When TiThO4 [I4_1/a, no. 88] is calculated with r2SCAN, the optical dielectric constant calculated with r2SCAN is 4.80. When CaScB3O7 [Cmm2] is calculated with r2SCAN, the optical dielectric constant calculated with r2SCAN is 3.46. We ran r2SCAN on zinc-blende GaSb [F-43m] and found that its optical dielectric constant calculated with r2SCAN is 15.16. In the lab, GaSb (F-43m) shows an electronic permittivity of 14.44 (zincblende, 4 K, infrared reflectivity). When HfTa2O6 [P42/mnm] is calculated with r2SCAN, the optical dielectric constant calculated with r2SCAN is 9.93. We ran r2SCAN on lithium strontium phosphate [P31c, no. 159] and found that its optical dielectric constant calculated with r2SCAN is 2.63. We ran r2SCAN on Al2CuNaTe4 [Pmn2_1, no. 31] and found that its optical dielectric constant calculated with r2SCAN is 6.66. We ran r2SCAN on HfPtO4 [Cmmm, no. 65] and found that its optical dielectric constant calculated with r2SCAN is 6.25. When HfScBiSrO6 [Pc, no. 7] is calculated with r2SCAN, the optical dielectric constant calculated with r2SCAN is 4.82. We ran r2SCAN on FeGa3 [P42/mnm] and found that its optical dielectric constant calculated with r2SCAN is 22.19. When MgNaBrCl2 [Pnma, no. 62] is calculated with r2SCAN, the optical dielectric constant calculated with r2SCAN is 2.88. When AgCuHgZnI6 [C2] is calculated with r2SCAN, the optical dielectric constant calculated with r2SCAN is 5.21. When BiSrRbO3 [P2_13, no. 198] is calculated with r2SCAN, the optical dielectric constant calculated with r2SCAN is 3.16.